platinum dialuminide (space group Fm-3m, cubic), fluorite structure, [100] tension superimposed on a constant hydrostatic tension of 2 GPa, other stress components relaxed, stress and strain relative to the hydrostatic state by r2SCAN => distance between the Al-Al neighbours that the load stretches most (at 0% tensile strain) 2.964 Å, distance between the Al-Al neighbours that the load stretches most (at 1% tensile strain) 2.993 Å, distance between the Al-Al neighbours that the load stretches most (at 2.5% tensile strain) 3.038 Å, distance between the Al-Al neighbours that the load stretches most (at 5% tensile strain) 3.112 Å, distance between the Al-Al neighbours that the load stretches most (at 7.5% tensile strain) 3.186 Å
Ti2AlN (space group P63/mmc, hexagonal), MAX phase, shear on the (10-10) plane in the [-12-10] direction, all other stress components relaxed by r2SCAN => distance between the Al-Al neighbours that the load stretches most (at 17.5% shear strain) 3.267 Å, distance between the Al-Al neighbours that the load stretches most (at 21% shear strain) 3.334 Å, distance between the Al-Al neighbours that the load stretches most (at 24.5% shear strain) 3.400 Å, distance between the Al-Al neighbours that the load stretches most (at 26.2% shear strain) 3.432 Å, distance between the Al-Al neighbours that the load stretches most (at 28% shear strain) 3.463 Å